Computed values

Task: estimate the MACE-MPA-0 (machine-learned potential) result for Ba2LaBiO6 in R-3 (remark: doubtful: the cell is unstable against strain in DFT).
Answer: Voigt–Reuss–Hill shear modulus 39.35 GPa, Hill-averaged Young's modulus 104.8 GPa, stiffness matrix element C11 170.3 GPa, stiffness matrix element C12 88.15 GPa, stiffness matrix element C13 69.59 GPa and stiffness matrix element C33 144.2 GPa

Task: estimate the TPSS result for CuAl2Se3I in Cm.
Answer: calculated energy gap 1.34 eV

Q: What does OFR2 give for SnPbGe3Si3 in Pm (biaxial ε∥ = +2%, (001) plane)?
A: The near-Fermi-level density of states (DOS, window half-width ≈ 0.2 eV) is 0.051 states/eV per atom.

Task: estimate the r2SCAN+D3(BJ) result for HgSnAsSb in R3m.
Answer: E_f 0.02 eV atom⁻¹

Q: What does HSE06 give for SrInCuS3 in Cmcm (in the SrYCuS3 lattice)?
A: The calculated Eg^dir is 1.440 eV.

Task: estimate the DD-r2SCANH result for zirconia in C2/m.
Answer: calculated energy gap 6.86 eV
In the lab, ZrO2 (phase not stated) shows a band gap of 5.8 eV (gate oxide).

Q: What does r2SCAN give for Y4BiP2Se in P2/m?
A: The mean Bi-site bond distance (CN = 6) is 3.052 Å.

Task: estimate the HSE06 result for ZrAgGe2 in P4/nmm (remark: doubtful).
Answer: near-Fermi-level density of states (DOS, window half-width ≈ 0.2 eV) 0.301 states/eV per atom

Q: What does SOGGA11 give for Pb2SrS3 in Immm?
A: The compression modulus is 51 GPa.

Task: estimate the PET-OMAD-S (machine-learned potential) result for In2Ga2N3As in Pm.
Answer: E_f -0.07 eV atom⁻¹

Task: estimate the PBEsol+DMFT result for Ru2Ga2Ge in P-3m1.
Answer: maximum dynamically screened moment of a d shell in the paramagnetic state 0.069 μ_B, largest instantaneous d-electron local moment 1.464 μ_B and m*/m_band 1.127

Q: What does PBEsol give for Mo2RhPt in Pmmm?
A: The E_f is -0.27 eV atom⁻¹.

Task: estimate the PET-MAD-S 1.6+D3(BJ) (machine-learned potential) result for Ba4AsSe2I in P2/m.
Answer: compression modulus 35 GPa

Task: estimate the SevenNet-l3i5 (machine-learned potential) result for IrAg2Co3 in P2/m.
Answer: Voigt–Reuss–Hill shear modulus 49.87 GPa, Hill-averaged Young's modulus 135.2 GPa, Hill-averaged Poisson ratio 0.356, longitudinal wave velocity of the polycrystalline aggregate 4.372 km s⁻¹, transverse elastic wave velocity in the polycrystal 2.070 km s⁻¹ and Debye temperature from elastic constants 288.4 K

Task: estimate the r2SCAN result for LaYCu2S4 in P-3m1.
Answer: volumetric mass density 3.642 g cm⁻³, average nearest-neighbour interatomic distance 2.291 Å, unit-cell parameter a 4.252 Å, lattice parameter c 14.07 Å and average distance from the S site to its first coordination shell 2.113 Å

Q: What does DD-r2SCANH give for HfTi2S6 in R-3 (in the HfZr2S6 lattice) (remark: doubtful: the cells may differ in a second way, such as a distortion that only some of them made, so their differences needn't come from the stated change)?
A: The calculated Eg^dir is 1.573 eV.